Calculated properties

ωB97M-V//r2SCAN+rVV10 with a CCSD(T) cluster correction gives the etch step (*Si)2(*SiH)SiH + HF(g) + H2O(g) → (*Si)(*SiH)SiHF + *SiH + H2O(g) (HF breaking the Si-Si back bond, with H2O as the proton's relay) on Si(100)-(2×1), with one H on each dimer atom (1.18 nm² cell) (remark: not checked against measurements) a joint adsorption energy of both molecules prior to reaction, with negative values for bound states of -0.68 eV, an energy change of reaction, separated reactants to products after desorption of -0.42 eV, an energy of reaction from the isolated reactants to the adsorbed products, without desorption of -0.77 eV and a ΔE_des of the gaseous product of 0.35 eV.
HSE06-D3(BJ)//r2SCAN+rVV10 gives the etch step (*N)2(*NH)SiCl + HF(g) + H2O(g) → (*N)2(*NH)SiF + HCl(g) + H2O(g) (HF replacing Cl, with H2O as the proton's relay) on β-Si₃N₄(0001) with a mixed termination of 6.0 NH₂ nm⁻² and 6.0 NH nm⁻² (simulation box with 1.50 nm² in-plane area) (remark: not checked against measurements) a simultaneous adsorption energy of both reactant molecules (below zero when bound) of -1.10 eV, a ΣE(isolated products) − ΣE(isolated reactants) of -0.40 eV, a ΔE_rxn from isolated reactants to adsorbed products (before desorption) of -1.18 eV and an energy required to desorb both gaseous products of 0.78 eV.
HSE06-D3(BJ)//r2SCAN+rVV10 with a CCSD(T) cluster correction predicts that the etch step (*O)2SiF2 + HF(g) + HF(g) → (*O)SiF3 + *OH + HF(g) (HF breaking the Si-O back bond, with a second HF as the proton's relay) on a-SiO₂ with a surface fluorine concentration of 4.1 at./nm² (Si site with initial bond lengths Si-F 1.56, 1.58 Å and Si-O 1.60, 1.61 Å, breaking the 1.61 Å bond, 1.45 nm² cell) (remark: not checked against measurements; a lower adsorbed state, with the proton already passed, may exist; one patch of a glass that a learned potential made; one site of one small amorphous model; the surface is metastable, as it has a lower form) has a simultaneous adsorption energy of both reactant molecules (below zero when bound) of -0.60 eV.
rev-vdW-DF2//r2SCAN+rVV10 predicts that the etch step (*Ge)2(*GeH)GeH + HF(g) + H2O(g) → (*Ge)2(*GeH)GeF + H2(g) + H2O(g) (HF replacing H, with H2O as the proton's relay) on dimerized Ge(100)-(2×1) with one terminal Ge-H bond per dimer atom (simulation box with 1.28 nm² in-plane area) (remark: not checked against measurements) has a simultaneous adsorption energy of both reactant molecules (below zero when bound) of -0.74 eV, a ΣE(isolated products) − ΣE(isolated reactants) of -0.40 eV, a ΔE_rxn from isolated reactants to adsorbed products (before desorption) of -0.88 eV and an energy required to desorb both gaseous products of 0.48 eV.